crystal	symmetry	system	functional	remark	result
SrCo₂PAs	I4mm	(100)-oriented surface, film 7.6 angstroms in thickness	DFT-r2SCAN	doubtful: it includes the strain energy of another functional's geometry	surface energy 1.2 J/m²
ordered InAs₀.₈₇₅Sb₀.₁₂₅	R3	-	AM05	doubtful: the k-points may have missed a band edge, or a crossing of bands	calculated gap between filled and empty levels 0.032 eV
Cd₃Zn₃S₄Te₂	P3m1	-	RS-DDH	-	calculated widest gap near the Fermi level 1.455 eV; calculated gap between filled and empty levels 1.455 eV
AgInSe₂O₈	C2/m	-	DFT-HSE06	-	lattice constant a 8.635 Å; lattice constant b 5.601 Å; lattice constant c 7.751 Å
Ge4STe3	Cm	neutral Te vacancy (site 1 of 4), 32-atom cell, from the pure elements	MACE-MPA-0 (machine-learned potential)	-	defect formation energy 1.7 eV
Cd2HgZn2S5	Cm	-	DFT-HSE06	-	energy of formation -0.7 eV per atom
VCr₇	I4/mmm	(100)-oriented surface, film 8.0 angstroms in thickness	DFT-r2SCAN	-	surface energy 3.5 J/m²
Ba2Sc2Au2TeSe5	Pm	-	DFT-r2SCAN	-	volume 27 Å³ per atom
Ir₂CuAl₄	R-3m	-	MACE-MPA-0 (machine-learned potential)	-	lowest optical phonon at the zone centre (negative if imaginary) 64.24 cm⁻¹
LaAu2ZnAl	I-4m2	(100) surface, 6.3 Å film	DFT-HSE06	-	calculated band gap 0.0 eV
MnRu₄FeGa₂	P4/mmm	Zn_{Ga} (site 1 of 2), 1 out of 8	DFT-PBEsol	-	density of states within about 0.4 eV of the Fermi level 0.659 states/eV per atom; net spin moment of the cell 20.1 μB; largest spin moment on one atom 2.615 μB
IrRh₃Cu₃	P6₃/m	(0001)-oriented surface, film 10.8 angstroms in thickness	r2SCAN+SOC	-	work function 5.1 eV
Pt3Si	Pnma	Ga substituting for Si, 1 in 8	DFT-r2SCAN	-	density of states within about 0.4 eV of the Fermi level 0.305 states/eV per atom
ZrSi2	C2/c	In substituting for Zr, 1 in 10	DFT (LDA)	-	density of states within about 0.4 eV of the Fermi level 0.299 states/eV per atom
Ca2FeRu3Si2P2	C2	-	DFT-PBEsol	-	volume 16 Å³ per atom
MgRh₂Si	Cmcm	V_{Si}⁰, 24-atom host supercell, chemical potentials taken from the elemental phases	DFT-PBEsol	-	defect formation energy 3.7 eV